1. α-PbO (space group P4/nmm), sheet, 1 layer: r²SCAN ionization energy 4.8 eV